{"formula": "Mg2YPt9", "sg": "P4/mmm, tetragonal", "case": "Sn_Mg defect, sublattice concentration 1/4", "xc": "PET-MAD-S 1.6 (machine-learned potential)", "substitution energy E_sub [eV]": 0.81}
{"formula": "Ni6Zn2N", "sg": "Fm-3m, cubic", "case": "(111) slab, slab thickness = 16.6 Å", "xc": "r2SCAN+rVV10", "remark": "doubtful: it includes the strain energy of another functional's geometry", "γ_surf [J m-2]": 2.19}